First-principles data

SevenNet-l3i5 (machine-learned potential) predicts that antimony incorporated on the molybdenum sublattice (site 2 of 2) in molybdenum monoarsenide [P6_3/mmc, #194] (substitution level 1/16) has a substitution energy of 1.99 eV. Experiment gives bulk In2Ge2O7 (C2/m) a band gap of 4.43 eV. HSE06@PBE gives the thortveitite-type indium digermanate (110) surface [C2/m, #12] (10.6 Å thick layer) a calculated smallest direct gap of 3.386 eV. DFT (PBEsol) predicts that the (001) surface of SrRuO3 [Pnma] (5.5 Å film) has an electronic density of states near the Fermi level (within about 0.2 eV) of 0.845 states/eV per atom. r2SCAN+rVV10 gives Zr substituting for Bi (site 2 of 2) in a sheet of Bi2InSbS2Te4 (1 in 4) (remark: doubtful) a total magnetic moment per cell of 0.995 μB and a largest local spin magnetic moment μ_spin of 0.227 μB. DFT (PBE) gives the ordered Ga0.5Al0.5N (11-20) surface [P3m1, #156] (7.9 Å thick layer) an IP of 5.68 eV. DFT (PBEsol) predicts that the (10-10) surface of Li2HCl [R-3m] (6.7 Å film) has a distance between the top and bottom atomic planes of the slab of 5.621 angstrom and a closest atom–atom distance of 1.772 angstrom. PBE+D3(BJ) gives a free-standing 2D crystal of 1T-stannic sulfide (1L) a me* of 0.38 m0. DFT (PBE) gives the (001) surface of CrB-type CaSi [Cmcm] (15.6 Å film) a nearest-neighbor distance averaged over all atoms of 2.747 angstrom, a distance between the top and bottom atomic planes of the slab of 14.11 angstrom and a closest atom–atom distance of 2.390 angstrom. DFT (PBEsol) gives the monoclinic caustic soda (010) surface (6.7 Å thick layer) a calculated band gap of 2.72 eV. DFT (PBE) predicts that the (11-20) surface of GaAl4As5 [R3m] (6.1 Å film) has a nearest-neighbor distance averaged over all atoms of 2.467 angstrom, a distance between the top and bottom atomic planes of the slab of 4.552 angstrom and a closest atom–atom distance of 2.448 angstrom. r2SCAN meta-GGA predicts that the GST225 (010) surface [Cm, #8] (9.0 Å thick layer) has an E_surf of 0.20 J/m². r2SCAN meta-GGA predicts that SrCa [P4/mmm] has a lattice constant a of 4.115 angstrom and a lattice parameter c of 5.873 angstrom. HSEsol predicts that TiSn3S4TeSe3 [R3m, #160] has a calculated band gap of 0.00 eV. DFT (PBE) predicts that BaPbSr2Sn4O12 [I4/mmm, #139] has a ΔHf of -1.98 eV per atom. PBEsol+D3 gives a free-standing 2D crystal of ordered InTe0.5Se0.5 [P3m1, #156] (1L) (remark: doubtful: it includes the strain energy of another functional's geometry) a ΔHf of -0.29 eV per atom. DFT (PBE) gives a thin film exposing the (100) face of magnesium difluoride (thickness ~9 Å, H replacing the outermost F atoms) an electron affinity of 2.10 eV.